First-principles data

Task: estimate the DFT (LDA) result for the point defect Va<sub>Pt</sub><sup>×</sup> (next to 2 S, 3 Se and 1 Te) in Pt<sub>5</sub>S<sub>2</sub>Se<sub>6</sub>Te<sub>2</sub> in No. 8 (30-atom supercell, elemental reference states) (remark: doubtful: it includes the strain energy of another functional's geometry).
Answer: defect formation energy 2.42 eV

Task: estimate the DFT-r2SCAN result for a neutral P-on-Au antisite in Ba3Au2Zn2P4 in P-3m1 (33-atom cell, from the pure elements).
Answer: defect formation energy 1.20 eV

Q: What does DFT-PBEsol give for the point defect O<sub>i</sub><sup>×</sup> in BaNi<sub>2</sub>Cu<sub>3</sub> in No. 63 (24-atom supercell, elemental reference states)?
A: The defect formation energy is -2.61 eV.

Q: What does PET-OMat-S (machine-learned potential) give for the point defect Va<sub>Ca</sub><sup>×</sup> in Ca<sub>2</sub>MnPd<sub>9</sub> in No. 123 (24-atom supercell, elemental reference states)?
A: The defect formation energy is 3.63 eV.

Task: estimate the r2SCAN+SOC result for a neutral B vacancy in In2BPAs2 in Imm2 (30-atom cell, from the pure elements) (remark: doubtful: it includes the strain energy of another functional's geometry).
Answer: defect formation energy -0.59 eV

Q: What does r2SCAN+SOC give for the point defect Va<sub>Ge</sub><sup>×</sup> in GeSi<sub>2</sub>C<sub>2</sub>Sn in No. 186 (36-atom supercell, elemental reference states) (remark: doubtful: it includes the strain energy of another functional's geometry)?
A: The defect formation energy is 0.54 eV.

Task: estimate the DFT-r2SCAN result for the point defect Zn<sub>Au</sub><sup>×</sup> in RhAu<sub>2</sub>Zn<sub>3</sub> in No. 123 (24-atom supercell, elemental reference states).
Answer: defect formation energy 0.32 eV

Q: What does DFT-PBEsol give for a neutral Zn vacancy (next to 2 V and 10 Zn) in VZn7 in Fm-3m (32-atom cell, V-rich) (remark: doubtful)?
A: The defect formation energy is 0.08 eV.

Task: estimate the DFT-r2SCAN result for the point defect Va<sub>Sr</sub><sup>×</sup> in SrHfCu<sub>4</sub>Al<sub>2</sub> in No. 187 (32-atom supercell, elemental reference states).
Answer: defect formation energy 2.84 eV

Task: estimate the DFT-PBEsol result for the point defect Va<sub>Al</sub><sup>×</sup> in Sc<sub>2</sub>Co<sub>3</sub>Al in No. 166 (24-atom supercell, elemental reference states).
Answer: defect formation energy 2.95 eV

Q: What does vdW-DF2 give for the point defect Va<sub>As</sub><sup>×</sup> (site 3 of 4) in Te<sub>3</sub>As<sub>4</sub> in No. 12 (As-rich limit, 42-atom supercell) (remark: doubtful: it includes the strain energy of another functional's geometry)?
A: The defect formation energy is 0.81 eV.

Task: estimate the DFT (LDA) result for a neutral Te vacancy in Y8CTe3S3 in R-3m (30-atom cell, from the pure elements) (remark: doubtful: it includes the strain energy of another functional's geometry).
Answer: defect formation energy 4.06 eV